Computed values

r²SCAN-D4/SMD//B3LYP-D4 run on the aqueous oxidation of the Si-H bond of Si(SiH3)F2-H (a cluster model of silicon) by HO2⁻, 3 further explicit waters, etchant at 1 mol/L, multistep oxidation (remark: this method missed its lab check; the change with temperature is unreliable) finished: lg(k/s⁻¹) per bond from Eyring theory at 80 °C and c(etchant) = 1 mol/L = 8.8
LC-ωPBE-D3(BJ)/SMD//B3LYP-D4 run on cleavage of the Hf–O bond by aqueous HF₂⁻ in the Hf(OH)₃-OHf(OH)₃ cluster model of HfO₂, 1 further explicit water, etchant at 1 mol/L, a path on which the metal first binds the new group (remark: this method missed its lab check; the change with temperature is unreliable; the metal has fewer neighbors than in many solids, so may react far more easily than its film; the metal may hold too few waters; with so few waters the separated reactants lie too high, so the etchant seems too reactive; ωB97M-V's barriers on metals are below measured ones; forms with a further bridge, which can be much lower, were left out) finished: lg(k/s⁻¹) per bond from Eyring theory at 80 °C and c(etchant) = 1 mol/L = 3.5